Calculated properties

r²SCAN run on Th diffusion along the Σ11 (113)[1-10] symmetric tilt grain boundary in fcc Ir (remark: this method missed its lab check) finished: relative energy of substitutional Th, referenced to the most stable Th state there = 1.76 eV, substitutional thorium–iridium vacancy pair energy relative to the most stable thorium state there = 0.00 eV